Within DFT-PBEsol, BaIrRh (Imma) is found to have a longitudinal speed of sound in a polycrystal of 3.890 km/s, a transverse speed of sound in a polycrystal of 1.800 km/s and an elastic Debye temperature of 223.9 K. SrSnO3 (R-3) was studied in DFT (r2SCAN), where its static permittivity equals 10.3. As measured, SrSnO3 (Pnma) has a static permittivity of 12 (ceramic).